DFT results

Compound & Case & Method & Remark & Quadrupole coupling C_Q of ¹⁷O [MHz] & Field-gradient asymmetry η \\
\hline
amorphous InGaZnO₄ with a low mass density of 5.24 g cm⁻³ & O atom (bonded to 1 In, 1 Ga and 2 Zn; to 1 In, 1 Ga and 1 Zn without the defect; 3.91 Å from the defect) at an O vacancy holding one H (charge +1; as H on metal; the missing O was bonded to 1 In and 2 Zn; nearest metals In at 1.9 Å, Zn at 2.2 Å, Zn at 2.3 Å, Zn at 3.3 Å and In at 4.1 Å) & DFT (r2SCAN) & such values missed their lab check; a learned potential made the glass; includes a lasting rearrangement of the glass & 3.29 & 0.62 \\